DFT results

Ba2ReH7 [Cm], under biaxial strain of +1.6% in the (001) plane, other dimensions fixed
functional: PBEsol
remark: without LO-TO splitting
highest Γ-point phonon frequency: 1972 cm⁻¹

C2F6S [P21/m], at 4 GPa
functional: rVV10
remark: without LO-TO splitting
highest Γ-point phonon frequency: 1792 cm⁻¹

TlScF6 [R-3], +2.4% strain applied along the [0001] axis
functional: vdW-DF2
calculated band gap: 3.0 eV

K6OTe2 [Fm-3m]
functional: SevenNet-l3i5 (machine-learned potential)
lowest ω_opt(Γ) (< 0 if imaginary): 22.56 cm⁻¹

Li2TiCrS4 [P2/m]
functional: HSE06
remark: doubtful
calculated band gap: 1.4 eV

tetragonal CHN, 3 GPa
functional: vdW-DF-C09
lowest ω_opt(Γ) (< 0 if imaginary): 309.0 cm⁻¹

ScCuTe2 [P-421m]
functional: PBEsol
incompressibility: 56 GPa

LiCdTeI [R3m]
functional: PBEsol
lowest ω_opt(Γ) (< 0 if imaginary): 28.61 cm⁻¹
directionally averaged lattice thermal conductivity κL at room temperature: 2.640 W/(m K)
κph(300 K) perpendicular to the c axis: 3.048 W/(m K)
phonon thermal conductivity along the c-axis at room temperature: 1.823 W/(m K)
isotropic average of the lattice thermal conductivity tensor at room temperature in the absence of isotopic disorder: 2.654 W/(m K)

LuTlS2 [R-3m]
functional: r2SCAN
E_form: -1.7 eV atom⁻¹

GaBPSb [I212121]
functional: HSE06
length of lattice vector a: 5.319 Å
length of lattice vector b: 5.410 Å
length of lattice vector c: 10.47 Å
density ρ: 5.143 g cm⁻³
average nearest-neighbor distance: 2.189 Å
mean interatomic distance between phosphorus and its 2 nearest neighbouring atoms: 2.026 Å

SnPtS2Se2 [C2/m], +1.6% strain applied along the [001] axis
functional: PET-MAD-S 1.6+D3(BJ) (machine-learned potential)
remark: without LO-TO splitting
highest Γ-point phonon frequency: 320 cm⁻¹

PtAg3 [Pm-3m], -1% (111) biaxial strain
functional: PET-OMAD-S (machine-learned potential)
lowest ω_opt(Γ) (< 0 if imaginary): 116.8 cm⁻¹